With the tool for HSE06 with many-body dispersion, we obtain for Sn₅Pb₅Se₉S (Cm, monoclinic) (scheme: MBD-FI, parts: layers) an exfoliation energy in HSE06 without a dispersion term of 8.7 meV/Å².

With HSE06 without dispersion (on r2SCAN+rVV10's structures), we obtain for B₉C₂N₉ (Cm, monoclinic) (scheme: MBD, parts: layers) an exfoliation energy in HSE06 without a dispersion term of -3.7 meV/Å².

With HSE06 without dispersion (on r2SCAN+rVV10's structures), we obtain for TaHS₂ (P6̄2c, hexagonal) (scheme: MBD-FI, parts: layers) an exfoliation energy in HSE06 without a dispersion term of -2.8 meV/Å².

With HSE06 without dispersion (on r2SCAN+U+rVV10's structures), we obtain for Co₃Si₄O₁₀Cl₂ (C2/m, monoclinic) (scheme: MBD-FI, parts: layers) an exfoliation energy in HSE06 without a dispersion term of -3.1 meV/Å².

With HSE06 without dispersion (on r2SCAN+rVV10's structures), we obtain for CaAu(BF4)F6 (P3) (scheme: MBD-FI, parts: layers) an exfoliation energy in HSE06 without a dispersion term of -1.5 meV/Å².

Calculations on Ca(OH)₂ (slaked lime) (P3̄m1, trigonal) (scheme: MBD-FI, parts: layers) with HSE06 without dispersion (on r2SCAN+rVV10's structures) yield an exfoliation energy in HSE06 without a dispersion term of 7.4 meV/Å².

Calculations on VS₂ (vanadium disulfide) (R3̄m, rhombohedral) (scheme: MBD-FI, parts: layers) with HSE06 without dispersion (on r2SCAN+rVV10's structures) yield an exfoliation energy in HSE06 without a dispersion term of -0.9 meV/Å².

With HSE06 without dispersion (on r2SCAN+D4's structures), we obtain for Li₂H₄TeO₆ (C2/m, monoclinic) (scheme: MBD-FI, parts: layers) an exfoliation energy in HSE06 without a dispersion term of 36.8 meV/Å².